amorphous InGaZnO4 (cooled at 270 K/ps), Ga atom (bonded to 4 O; 3.48 Å from the defect) at an O vacancy with one H 4.0 Å away (charge -1; as H on metal; the missing O was bonded to 2 In and 1 Ga; the metals nearest to the vacant site are Zn at 1.7 Å, In at 2.0 Å, In at 2.5 Å, Zn at 3.0 Å and Ga at 3.5 Å) by HSE06 on r²SCAN geometries (remark: such values missed their lab check; a learned potential made the glass; it may ionize in a larger cell; metals trap two of the electrons, and in HSE06 such forms are almost never as stable as charge +1) → gallium-71 quadrupolar coupling C_Q 20.2 MHz
O_i near the Al2O3/GaAs(001) interface with Ga termination, 8.1 Å into the GaAs from interface 2, the lower cation-terminated (001) face of GaAs against Al2O3, bonded to 1 As + 1 Ga at charge 0, bonded to 4 Ga at charge -2 by HISS (remark: one site in one model; a metastable level in HSE06; the same calculation in HSE06 missed its lab check) → Fermi level position above the GaAs VBM where the stable charge state changes between -1 and -2 0.32 eV
bare Ta(110) substrate, ordered monolayer of the amine C12H27N (R-NH2 → RNH2*, R = dodecyl), molecules packed at 5.21 per nm², 2 to a cell by optB88-vdW on rev-vdW-DF2 geometries (remark: not checked against measurements; noisy by about 0.05 eV) → substrate work function before coating 4.99 eV
HfZrO4 [Pc, no. 7], lanthanum-on-hafnium substitution complexed with a tungsten-on-hafnium substitution, polar orthorhombic phase, Hf and Zr in alternate (001) planes, charge -2, spin 3/2, about C1 symmetry, nucleus: O with 1 W at 2.08 Å, 2 Zr at 2.10 to 2.14 Å and 1 La at 2.29 Å, 2.08 Å from the atom with the most spin by r²SCAN on HSE06 geometries → ¹⁷O quadrupole coupling constant 2.38 MHz, N↑ − N↓ in the atom's Voronoi cell 0.088 electrons